DFT results

bare TiN(100), Co(CO)3(NO) adsorbed, 1.16 nm² cell by optB88-vdW//r2SCAN+rVV10 (remark: not checked against measurements; its electronic state is in doubt; the adsorbed molecule has a nearly broken bond) -> energy change on adsorption of the intact molecule (negative if bound) -2.23 eV
amorphous Al2O3 with 7.2 × 10¹⁴ F atoms/cm², bis(ethylcyclopentadienyl)ruthenium adsorbed on a full inhibitor layer of aniline (bound by aniline → aniline*; 0.9 per nm²), 1.11 nm² surface unit cell by optB88-vdW//r2SCAN+rVV10 (remark: not checked against measurements; one patch of a glass that a learned potential made; the slab has a lower form) -> energy change on adsorption of the intact molecule (negative if bound) -1.12 eV
pristine Cu(111), bis(acetylacetonato)dicarbonylruthenium adsorbed on a full inhibitor layer of aniline (bound by aniline → C6H6N* + ½ H2; 5.4 per nm²), 1.48 nm² surface unit cell by rev-vdW-DF2//r2SCAN+rVV10 (remark: not checked against measurements) -> energy change on adsorption of the intact molecule (negative if bound) -0.46 eV
a-HfO2 (6.7 OH/nm²), (cyclopentadienyl)trimethoxohafnium adsorbed on a full inhibitor layer of (dimethylamino)trimethylsilane (bound by SiMe3(NMe2) + H* → SiC3H9* + C2H7N; 2.5 per nm²), 1.19 nm² surface unit cell by ωB97M-V//r2SCAN+rVV10 (remark: not checked against measurements; one patch of a glass that a learned potential made) -> energy change on adsorption of the intact molecule (negative if bound) -1.02 eV
pristine W(110), (cyclopentadienyl)trimethoxohafnium adsorbed on a full inhibitor layer of butanethiol (bound by BuSH → C4H9S* + ½ H2; 6.1 per nm²), less one molecule per cell,, 1.48 nm² surface unit cell by rev-vdW-DF2//r2SCAN+rVV10 (remark: not checked against measurements; the reference layer relaxed to a lower form) -> energy change on adsorption of the intact molecule (negative if bound) -0.64 eV
a-SiO2 (4.1 OH/nm²), MoO2Cl2 adsorbed on a full inhibitor layer of octylphosphonic acid (bound by OctPO3H2 + OH* → PC8H18O3* + H2O; 4.1 per nm²), less one molecule per cell,, 1.45 nm² surface unit cell by optB88-vdW//r2SCAN+rVV10 (remark: not checked against measurements; one patch of a glass that a learned potential made; the reference layer relaxed to a lower form; the slab has a lower form) -> energy change on adsorption of the intact molecule (negative if bound) -0.52 eV
bare Ru(0001), bis(ethylcyclopentadienyl)ruthenium adsorbed on a full inhibitor layer of butyltrihydroxysilane (bound by Si(nBu)(OH)3 → SiC4H11O3* + ½ H2; 5.1 per nm²), 1.57 nm² cell by r2SCAN+rVV10 (remark: not checked against measurements) -> energy change on adsorption of the intact molecule (negative if bound) -0.70 eV
β-Si3N4(0001) with 6.0 Cl and 6.0 NH per nm², tetrakis(dimethylamido)hafnium adsorbed, 1.50 nm² cell by rev-vdW-DF2//r2SCAN+rVV10 (remark: not checked against measurements) -> energy change on adsorption of the intact molecule (negative if bound) -0.52 eV